| crystal | symmetry | system | method | remark | result |
|---|---|---|---|---|---|
| InMnAgTe$_3$ | P1, triclinic | neutral Ag monovacancy (V$_{\mathrm{Ag}}$), supercell size: 36 atoms | PBEsol+DMFT | - | largest lasting moment of a d shell in the paramagnet 4.789 μB; largest instantaneous moment of a d shell 4.812 μB |
| MnSn2 | I4/mcm | Ir substituting for Sn, 1 in 16 | PBEsol+DMFT | - | largest lasting moment of a d shell in the paramagnet 3.046 μB; largest instantaneous moment of a d shell 3.316 μB |
| HfRhPdSn | F-43m | neutral Sn vacancy, 32-atom cell | PBEsol+DMFT | - | largest lasting moment of a d shell in the paramagnet 0.069 μB; largest instantaneous moment of a d shell 1.181 μB |
| MnRh4NiGa2 | P4/mmm | Zn substituting for Ni, 1 in 4 | PBEsol+DMFT | - | largest lasting moment of a d shell in the paramagnet 3.897 μB; largest instantaneous moment of a d shell 4.017 μB |
| L21 Co$_2$FeGe | - | Ag-on-Ge substitution (Ag$_{\mathrm{Ge}}$), 1/8 substitution | PBEsol+DMFT | - | largest lasting moment of a d shell in the paramagnet 2.594 μB; largest instantaneous moment of a d shell 2.779 μB |
| Co$_3$La$_3$Sb | P6$_3$/m, hexagonal | Ge-on-Sb substitution (Ge$_{\mathrm{Sb}}$), 1/4 substitution | PBEsol+DMFT | - | largest lasting moment of a d shell in the paramagnet 0.695 μB; largest instantaneous moment of a d shell 1.567 μB |
| CrScSr$_3$O$_6$ | R-3c, rhombohedral | - | PBEsol+DMFT | not the ground state | largest lasting moment of a d shell in the paramagnet 2.882 μB; largest instantaneous moment of a d shell 3.038 μB |
| MnNiSn | P63/mmc | (10-10) surface, 11.2 Å film | PBEsol+DMFT | - | largest lasting moment of a d shell in the paramagnet 3.695 μB; largest instantaneous moment of a d shell 3.813 μB |
| VHfSe$_4$ | P2$_1$/m, monoclinic | two-dimensional crystal, 1L nanosheet | PBEsol+DMFT | - | largest lasting moment of a d shell in the paramagnet 0.951 μB; largest instantaneous moment of a d shell 1.991 μB; mass enhancement of the quasiparticles 1.831 |
| Mn2Sb2O7 | Fd-3m | - | PBEsol+DMFT | not the ground state | largest lasting moment of a d shell in the paramagnet 4.893 μB; largest instantaneous moment of a d shell 4.904 μB |
| NiTiSrAs$_2$ | I-4m2, tetragonal | - | PBEsol+DMFT | - | largest lasting moment of a d shell in the paramagnet 0.085 μB; largest instantaneous moment of a d shell 1.616 μB; mass enhancement of the quasiparticles 1.324 |
| indium niobate (InNbO$_4$) | P2/c, monoclinic | Ni-on-In substitution (Ni$_{\mathrm{In}}$), 1/4 substitution | PBEsol+DMFT | - | largest lasting moment of a d shell in the paramagnet 2.749 μB; largest instantaneous moment of a d shell 2.791 μB |
| L21 AlCo$_2$Ta | - | Pd-on-Al substitution (Pd$_{\mathrm{Al}}$), 1/8 substitution | PBEsol+DMFT | - | largest lasting moment of a d shell in the paramagnet 0.493 μB; largest instantaneous moment of a d shell 1.460 μB |
| ZnCrSF$_5$ | P1, triclinic | neutral O interstitial (O$_{\mathrm{i}}$), supercell size: 32 atoms | PBEsol+DMFT | - | largest lasting moment of a d shell in the paramagnet 2.933 μB; largest instantaneous moment of a d shell 3.016 μB |
| Hf2VC3 | P-3m1 | (10-10) surface, 10.9 Å film | PBEsol+DMFT | - | largest lasting moment of a d shell in the paramagnet 0.215 μB; largest instantaneous moment of a d shell 1.767 μB; mass enhancement of the quasiparticles 1.107 |
| ZrVCN | R-3m, rhombohedral | Mn-on-vanadium substitution (Mn$_{\mathrm{V}}$), 1/8 substitution | PBEsol+DMFT | - | largest lasting moment of a d shell in the paramagnet 0.629 μB; largest instantaneous moment of a d shell 1.941 μB |
| Ni3Sb | Pm-3n | Pb substituting for Sb, 1 in 8 | PBEsol+DMFT | - | largest lasting moment of a d shell in the paramagnet 0.133 μB; largest instantaneous moment of a d shell 0.976 μB |
| CaTi2In4 | I4/mmm | - | PBEsol+DMFT | - | largest lasting moment of a d shell in the paramagnet 0.491 μB; largest instantaneous moment of a d shell 1.739 μB; mass enhancement of the quasiparticles 1.345 |
| Co$_3$Ru$_6$Mo | P3m1, trigonal | Au-on-Ru substitution (Au$_{\mathrm{Ru}}$) (site 4 of 6), 16.7% Au doping | PBEsol+DMFT | - | largest lasting moment of a d shell in the paramagnet 0.713 μB; largest instantaneous moment of a d shell 1.759 μB |
| YFe2GeP | I4mm | - | PBEsol+DMFT | - | largest lasting moment of a d shell in the paramagnet 0.190 μB; largest instantaneous moment of a d shell 1.694 μB |
| Ni$_4$RuTa | F-43m, cubic | Co-on-Ru substitution (Co$_{\mathrm{Ru}}$), 1/4 substitution | PBEsol+DMFT | - | largest lasting moment of a d shell in the paramagnet 1.390 μB; largest instantaneous moment of a d shell 1.768 μB |
| dimagnesium carbide (Mg$_2$C) | Fm-3m, cubic | Rh-on-Mg substitution (Rh$_{\mathrm{Mg}}$), 6.25% Rh doping | PBEsol+DMFT | - | largest lasting moment of a d shell in the paramagnet 0.083 μB; largest instantaneous moment of a d shell 1.079 μB |
| akimotoite (MgSiO3) | R-3 | Ti substituting for Si, 1 in 14 | PBEsol+DMFT | - | largest lasting moment of a d shell in the paramagnet 0.000 μB; largest instantaneous moment of a d shell 1.158 μB |
| TaCrC$_2$ | P4/mmm, tetragonal | (110) face, 6.5 Å slab | PBEsol+DMFT | - | largest lasting moment of a d shell in the paramagnet 1.339 μB; largest instantaneous moment of a d shell 2.270 μB; mass enhancement of the quasiparticles 1.797 |